When Hf2In2O7 in C2/m is calculated with DD-r2SCANH, the calculated band gap is 5.5 eV.
We ran PBEsol on PtK2Te2 in Cmc2_1 and found that its calculated band gap is 1.0 eV.
When Mg3Hg2S5 in R3m is calculated with GW (G0W0 from r2SCAN), the calculated band gap is 2.0 eV.
We ran r2SCAN+D3(BJ) on ZrTeS4 in P2/m ([100]–[010] shear strain: +3.6%) and found that its calculated band gap is 1.2 eV.
We ran r²SCAN on Sc3AlN4 in Pm-3m (at 4 GPa) and found that its calculated band gap is 0.8 eV.
We ran HSE06+D3 on NaH2N in P-42_1m and found that its calculated band gap is 4.1 eV.
We ran HSE06 on InN in F-43m (+2.4% biaxial strain in the (001) plane) and found that its calculated band gap is 0.3 eV. In experiments on unstrained InN (zincblende, F-43m), the band gap is 0.61 eV (direct).
When ScGa4AlSb6 in P3m1 is calculated with r2SCAN+rVV10+SOC, the calculated band gap is 0.4 eV.
We ran r2SCAN+rVV10 on Zr2AlN in R-3m (on the lattice of Zr2InN) and found that its calculated band gap is 0.0 eV.
When MgCa3Se4 in P-43m is calculated with GW (G0W0 from r2SCAN), the calculated band gap is 4.4 eV.
We ran r²SCAN on MoSrF6 in I4/m (uniaxial strain ε = +1% along [110]) (remark: doubtful: the run may have ended in a false, metastable or unconverged electronic or spin state) and found that its calculated band gap is 0.0 eV.
When SnGaTi4 in P-6m2 is calculated with optB88-vdW, the calculated band gap is 0.0 eV.